Crystal  Space group  System  Functional  Remark  Result
tetragonal (P42/nmc) Hf0.5Zr0.5O2 with Al on 6.25% of the cation sites, compensating vacancies on 1.56% of the O sites and uncompensated vacancies on 1.56% of the O sites  -  stress-free, one quasi-random Hf15Zr15Al2O62 cell  r²SCAN+rVV10  -  mean Bader charge of Al 2.58 e; mean Bader charge of Hf 2.73 e; mean Bader charge of Zr 2.62 e; mean Bader charge of O -1.38 e
L12 Al₃Sc  -  zirconium substitutional on scandium  r2SCAN  not checked against measurements  relaxation volume -0.4 Å³; slope of the formation energy with tensile biaxial strain in the (001) plane 3 meV/%; slope of the formation energy with tensile strain under uniaxial stress along [100] 1 meV/%
β-Si₃N₄(0001) with 6.0 NH₂/nm² and 6.0 NH/nm²  -  band of the antisymmetric C-H stretch of CH3 bonded to C (6 modes per cell) at the reacting site after the step N-H* + Hf(NEtMe)4 → N-Hf(NEtMe)3* + HNEtMe, 1.5 nm² cell  PBEsol  such values missed their lab check in r2SCAN+rVV10; the product may have lower forms  harmonic wavenumber (intensity-weighted mean) 3020 cm-1
gas-phase dissociation InH2Me⁺ → InH2 + CH3⁺  -  -  ωB97M-V//ωB97X-D3(BJ)  not checked against measurements  dissociation energy at 0 K 3.77 eV
a-Al₂O₃ with an OH site density of 7.2 sites/nm²  -  reaction C6H6O3P* + H* → PhPO3H2 at a full inhibitor layer of phenylphosphonic acid (bound by PhPO3H2 + OH* → PC6H6O3* + H2O; 3.6 per nm²), 1.11 nm² cell  r²SCAN+rVV10  one patch of a glass that a learned potential made; the saddle may be that of another motion; the slab has a lower form  Bader charge of the reacting H atom at the transition state 0.68 e
m-HfO₂  -  nitrogen substitutional on oxygen, charge +4, at a 3-fold site of O, C1 symmetry, local vibrational mode: the 2nd highest of 2, an asymmetric O-N-O stretch  RPBE at r²SCAN's lattice  its lab check passed, but had no case like this  harmonic wavenumber 907 cm-1
(101) face of alpha-cristobalite SiO₂ carrying 4.9 hydroxyls per square nanometre as single silanols  -  O atom (in C2H7HfO3; bonded to C and Hf; accepting an H bond from O; one of 2 alike) of the adsorbed product of the step O-Hf(OMe)3* + H2O → O-Hf(OH)(OMe)2* + MeOH (earlier: Hf(OMe)4 monomer binds at O-H and loses OMe as MeOH), coverage 0.61 per nm²  PBEsol ΔSCF on r²SCAN+rVV10 geometries  its lab check passed, but had no case like this; the product may have lower forms  core-level O 1s binding energy (from the vacuum level of the adsorbate-free surface, calibrated to one measured line) 537.30 eV; core-level O 1s binding-energy shift (relative to the substrate's own line) -0.64 eV
wurtzite-structure GaN with 18.8% cation-site occupancy by hafnium and 6.25% charge-compensating metal-site vacancies  -  stress-free, one quasi-random Ga36Hf9N48 cell, single domain  r²SCAN+rVV10  not checked against measurements; functionals disagree widely  piezoelectric constant e33 1.17 C/m²
CH₃N/W(110)  -  -  rev-vdW-DF2  -  shortest bond from adsorbate N to surface W 2.10 Å; C-H bond length within the adsorbate 1.10 Å; C-N bond length within the adsorbate 1.47 Å
free-standing (001) slab of tetragonal (P42/nmc) Hf₀.₅Zr₀.₅O₂ with 6 cation layers  -  indexed on a 3.6 × 3.6 × 5.2 Å cell, Hf and Zr in alternate planes, in-plane lattice relaxed, with areas as cut, bare  r²SCAN+rVV10  not checked against measurements; the film left that phase as it relaxed, and what it became depends on the search  lower principal in-plane strain from the bulk's lattice (positive if tensile) -6.22 %; higher principal in-plane strain from the bulk's lattice (positive if tensile) 7.20 %; energy gained by relaxing the in-plane lattice 126.9 meV per cation
the gas-phase dissociation C2F5⁺ → CF3⁺ + CF2  -  parent molecule: pentafluoroethyl radical  ωB97M-V//ωB97X-D3(BJ)  not checked against measurements  dissociation energy at 0 K 2.15 eV
the reaction RuH(PF3)2* → RuH(PF3)* + PF3* on Al-terminated RuAl(100)  -  -  harmonic transition-state theory on r²SCAN+rVV10//rev-vdW-DF2  the same calculation in rev-vdW-DF2 missed its lab check on barriers; only an estimate, as no saddle converged  log10 of the forward rate constant in s⁻¹ (200 °C) -10.0; log10 of the forward rate constant in s⁻¹ (300 °C) -5.8; log10 of the forward rate constant in s⁻¹ (400 °C) -2.8
post-reactive complex for RhF₆ + Al(CH₃)₂Cl → RhClF₅ + Al(CH₃)₂F (ligand exchange, gas phase)  -  quartet  PBE0-D3(BJ)//ωB97X-D3(BJ)  not checked against measurements  enthalpy at 298 K relative to the separated reactants -422.0 kJ/mol
CoSi2  Fm-3m  fluorite-type structure, under a constant hydrostatic tension of 2 GPa, in tension along [100], other stresses relaxed, stress and strain counted from the hydrostatic state  r2SCAN  run without spin, though a magnetic state lies lower at the highest stress  strain enthalpy (at 1% tensile strain) 0.5 meV/atom; strain enthalpy (at 2.5% tensile strain) 3.0 meV/atom; strain enthalpy (at 5% tensile strain) 11.6 meV/atom; strain enthalpy (at 7.5% tensile strain) 25.0 meV/atom; strain enthalpy (at 10% tensile strain) 42.6 meV/atom; strain enthalpy (at 12.5% tensile strain) 63.8 meV/atom
a free-standing (001) film of 6 cation layers cut from monoclinic (P21/c) ZrO2  -  with 2 × (O added as a peroxide) on each face per 27 Å² cell  r²SCAN on r²SCAN+rVV10 geometries  not checked against measurements  surface energy (mean of both faces, relative to the crystal and free O2 at 0 K) 1.97 J/m²; energy relative to the bulk monoclinic (P21/c) phase and free O2 at 0 K 550.6 meV per cation; energy change from the bare film (per O added as a peroxide, taking up O2, negative if favorable) 0.328 eV; magnitude of the difference between its faces' vacuum levels 0.00 eV
gas-phase reaction IrBr3 + H2 → IrHBr2 + HBr  -  -  ωB97M(2)//PBE0-D3(BJ)  not checked against measurements; a ground state's spin is unsure  reaction enthalpy at 298 K 1.4 kJ/mol